Simulation summary

With r2SCAN+rVV10, we obtain for BiCrCl₆ in No. 163 an average volume per atom of 26.5 Å³/atom.

Calculations on CaTe₂O₅ in No. 14 with hybrid DFT (HSE06) yield a calculated Eg (direct) of 4.82 eV.